DFT results

Crystal  Symmetry  Theory  Atomic volume [A^3/atom]
InAl5As6  P3m1, #156  CHGNet 0.3.0 (machine-learned potential)  24.5